DFT results

NaAgCl2 (R3m) was studied in DFT (PBEsol), where its Hill shear modulus equals 2.79 GPa, its Young's modulus (Voigt–Reuss–Hill average) equals 8.08 GPa, its second-order elastic constant C$_{11}$ equals 34.76 GPa, its second-order elastic constant C$_{12}$ equals 26.98 GPa and its second-order elastic constant C$_{13}$ equals 20.89 GPa. the tin rhenium selenide SnReSe$_{4}$ (P-6m2, No. 187) was studied in DFT-LDA, where its V/N equals 21.4 Å³/atom.